First-principles data

formula	case	functional	mean bond length from Ga to the ligand's O on N [Å]	mean bond length from Ga to the ligand's carbonyl O [Å]	mean Ga–O(water) bond distance [Å]	number of hydrogen bonds donated to outer-sphere water molecules	total number of HBs accepted from the outer solvating waters
aqueous [Ga(C2H4NO2)(H2O)4]²⁺	octahedral, singlet, ligand bound by 1 O on N and 1 carbonyl O, protonated at amide N; ligand, in any protonation state: acetohydroxamate	B3LYP-D4/C-PCM with 12 explicit outer waters	2.002	2.014	1.993	8	4